Computed values

Task: estimate the PBEsol result for a (10-11) film of magnesium (Mg) (~11 Å thick, outermost Mg replaced by Cd).
Answer: average DOS within approximately ±0.2 eV of the Fermi level 0.439 states/eV per atom

Task: estimate the LDA result for BaGaAu4 (space group P6/mmm) (remark: doubtful: the cell and its end members may not have kept one structure).
Answer: excess enthalpy over a mechanical mixture of P6/mmm BaGa5 and P6/mmm BaAu5 -41.80 meV atom⁻¹

Q: What does PBEsol give for ordered SnS1.5Te0.5 (space group P3m1)?
A: The average DOS within approximately ±0.4 eV of the Fermi level is 0.251 states/eV per atom.

Task: estimate the r²SCAN result for hcp Hf (space group P63/mmc).
Answer: a-axis length 3.195 Å, c 5.031 Å, density 13.33 g/cm³, mean nearest-neighbour (NN) spacing 3.119 Å and minimum distance between any two atoms 3.119 Å
Experiment gives it a = 3.2 Å (hexagonal) and a density of 13.29 g/cm³.

Task: estimate the HSE06 result for a (010)-oriented ordered Sc0.5In0.5N surface (space group C2/m) (8.1 Å thin film).
Answer: electron affinity χ 4.06 eV

Q: What does r²SCAN give for a Ga-on-Ge substitution (Ga_Ge) (next to 3 Ge and 1 Sn) in SnGe2C (space group R3m) (1 in every 14 substituted) (remark: doubtful: it includes the strain energy of another functional's geometry)?
A: The substitutional energy is 0.06 eV.

Q: What does PBEsol give for an Ag-on-Na substitution (Ag_Na) in rock-salt sodium iodide (1 in every 16 substituted)?
A: The a-axis length is 6.378 Å, the average nearest-neighbor distance at the 6-coordinate dopant site is 3.066 Å and the atomic volume change ΔΩ/Ω_0 is -1.321 %.

Q: What does PBE give for Ga2AlNAs2 (space group Imm2)?
A: The a-axis length is 3.743 Å, the lattice parameter b is 3.833 Å, the c is 15.65 Å, the density is 4.887 g/cm³, the mean nearest-neighbour (NN) spacing is 2.243 Å and the minimum distance between any two atoms is 2.033 Å.